Simulation summary

r2SCAN+D3(BJ) run on Be2Si2NAs3 in C2 finished: onset of strong absorption (10 per μm) = 2.544 eV, reflectance at 589 nm = 32.38 %, refractive index at 589 nm = 3.638, extinction coefficient at 589 nm = 0.100, refractive index at 193 nm = 1.938, extinction coefficient at 193 nm = 2.701
r2SCANh run on B2AsP in #115 finished: onset of strong absorption (10 per μm) = 4.098 eV, reflectance at 589 nm = 25.82 %, refractive index at 589 nm = 3.066, extinction coefficient at 589 nm = 0.007, refractive index at 193 nm = 5.171, extinction coefficient at 193 nm = 2.914
r2SCAN run on Cd2Ta2O7 in C2/m finished: onset of strong absorption (10 per μm) = 4.533 eV, reflectance at 589 nm = 11.11 %, refractive index at 589 nm = 2.000, extinction coefficient at 589 nm = 0.000, refractive index at 193 nm = 2.240, extinction coefficient at 193 nm = 0.719
GW (G0W0@r2SCAN) run on MgAs2P2 in P21/c finished: onset of strong absorption (10 per μm) = 2.345 eV, reflectance at 589 nm = 32.43 %, refractive index at 589 nm = 3.627, extinction coefficient at 589 nm = 0.249, refractive index at 193 nm = 2.190, extinction coefficient at 193 nm = 2.666
HSE06 run on InAl4Sb5 in Imm2 finished: onset of strong absorption (10 per μm) = 2.502 eV, reflectance at 589 nm = 35.18 %, refractive index at 589 nm = 3.913, extinction coefficient at 589 nm = 0.103, refractive index at 193 nm = 0.929, extinction coefficient at 193 nm = 2.438
HSE06 run on Au2SiO3 in #9 finished: onset of strong absorption (10 per μm) = 3.872 eV, reflectance at 589 nm = 15.07 %, refractive index at 589 nm = 2.269, extinction coefficient at 589 nm = 0.000, refractive index at 193 nm = 1.993, extinction coefficient at 193 nm = 1.012
TASK run on Na2Sb2Se3S in #6 finished: onset of strong absorption (10 per μm) = 2.527 eV, reflectance at 589 nm = 30.93 %, refractive index at 589 nm = 3.504, extinction coefficient at 589 nm = 0.084, refractive index at 193 nm = 0.990, extinction coefficient at 193 nm = 1.901
PBEsol run on Sc4SiGe3O14 in R-3m finished: onset of strong absorption (10 per μm) = 4.591 eV, reflectance at 589 nm = 14.96 %, refractive index at 589 nm = 2.261, extinction coefficient at 589 nm = 0.000, refractive index at 193 nm = 2.393, extinction coefficient at 193 nm = 1.252